Computed values

trigonal TiMo2Si2C5 (P3m1), neutral carbon-site vacancy (site 1 of 5), supercell size: 40 atoms, reference: pure elements by DFT (LDA) (remark: doubtful: it includes the strain energy of another functional's geometry) => formation energy 0.85 eV
CoPdGe4 (R-3m), neutral H interstitial, 24-atom cell, from the pure elements by DFT-PBEsol (remark: doubtful: it relaxed to a cell whose proportions differ from the given one's by over 8%) => formation energy 0.64 eV
tetragonal strontium yttrium rhodium antimonide (Sr2YRh4Sb3) (P-4m2), neutral rhodium-site vacancy (site 3 of 3), supercell size: 30 atoms, reference: pure elements by optB88-vdW (remark: doubtful: it includes the strain energy of another functional's geometry) => formation energy 0.55 eV
orthorhombic Pd3CuZn intermetallic (Cmcm), neutral palladium-site vacancy (site 2 of 3), supercell size: 30 atoms, reference: pure elements by optPBE-vdW (remark: doubtful: it includes the strain energy of another functional's geometry) => formation energy 0.95 eV
scheelite-type barium tungstate, neutral fluorine interstitial, supercell size: 24 atoms, reference: pure elements by r²SCAN+rVV10 (remark: doubtful: it includes the strain energy of another functional's geometry) => formation energy -0.79 eV
Ta8Al (I4/mmm), neutral Ta vacancy (next to 1 Al and 13 Ta), 27-atom cell, Al-rich by r²SCAN+SOC (remark: doubtful: it includes the strain energy of another functional's geometry) => formation energy 2.98 eV
tetragonal ordered In0.625Ga0.375Te (I4/mmm), neutral gallium-site vacancy (site 2 of 2), supercell size: 32 atoms, reference: pure elements by DFT-PBEsol => formation energy 0.30 eV
orthorhombic ZnSnO3 (zinc metastannate) (Pnc2), neutral tin on the zinc site, supercell size: 40 atoms, reference: pure elements by DFT (LDA) (remark: doubtful: it includes the strain energy of another functional's geometry) => formation energy 1.09 eV